DFT (r2SCAN) predicts that AlGa2Ba (Pnma, No. 62) has a mean Bader basin volume V_Bader of Ba of 27.5 Å3, a mean Bader basin volume V_Bader of Ga of 27.2 Å3 and a mean Bader basin volume V_Bader of Al of 17.7 Å3.
r²SCAN+U predicts that Fe3Pa(BO3)4 (P1) has a mean Bader basin volume V_Bader of Fe of 9.1 Å3, a mean Bader basin volume V_Bader of Pa of 15.5 Å3, a mean Bader basin volume V_Bader of B of 1.5 Å3 and a mean Bader basin volume V_Bader of O of 13.1 Å3.